Calculated properties

Crystal	Case	Functional	Remark	Total cross section for ionization by electron impact at 50 eV [Å²]	Total cross section for ionization by electron impact at 70 eV [Å²]	Total cross section for ionization by electron impact at 100 eV [Å²]	Total cross section for ionization by electron impact at 200 eV [Å²]	Total cross section for ionization by electron impact at 500 eV [Å²]	Total cross section for ionization by electron impact at 1000 eV [Å²]
gaseous Ir(C5Me5)	name: (pentamethylcyclopentadienyl)iridium	binary-encounter-Bethe (BEB) theory on Hartree-Fock orbitals with an ωB97M-V threshold	not checked against measurements; Hartree-Fock's electronic state may differ from DFT's; a ground state's spin is unsure	28.9	30.3	29.4	23.3	13.6	8.27